Simulation summary

[r2SCAN] tetragonal (P42/nmc) ZrO2 with Ba on 3.12% of the cation sites and compensating vacancies on 1.56% of the O sites, clamped to the polar phase's (111) plane at +1% biaxial strain, in its own lowest orientation, one quasi-random Zr31BaO63 cell (remark: not checked against measurements; the tetragonal cell is distorted, and is tetragonal only on average): shortest edge length of the pseudo-cubic unit cell = 5.128 angstrom, intermediate pseudocubic lattice parameter = 5.151 angstrom, longest cell edge in the pseudocubic setting = 5.236 angstrom
[r2SCAN] P42/nmc ZrO2 containing 12.5 cation% La, 6.25 cation% Ce and compensating vacancies on 3.12% of O sites, zero pressure, one Zr26La4Ce2O62 SQS (remark: not checked against measurements; the tetragonal cell is distorted, and is tetragonal only on average): shortest edge length of the pseudo-cubic unit cell = 5.195 angstrom, intermediate pseudocubic lattice parameter = 5.225 angstrom, longest cell edge in the pseudocubic setting = 5.249 angstrom
[r2SCAN] tetragonal (P42/nmc) Hf0.5Zr0.5O2 with N on 9.38% of the anion sites and compensating vacancies on 4.69% of the O sites, stress-free, one quasi-random Hf16Zr16O55N6 cell (remark: not checked against measurements): shortest edge length of the pseudo-cubic unit cell = 5.083 angstrom, intermediate pseudocubic lattice parameter = 5.091 angstrom, longest cell edge in the pseudocubic setting = 5.153 angstrom
[LDA] monoclinic Hf0.5Zr0.5O2, space group P21/c, with Lu on 6.25% and Ta on 6.25% of cation sites, zero pressure, one Hf14Zr14Lu2Ta2O64 SQS (remark: not checked against measurements): shortest edge length of the pseudo-cubic unit cell = 5.069 angstrom, intermediate pseudocubic lattice parameter = 5.161 angstrom, longest cell edge in the pseudocubic setting = 5.227 angstrom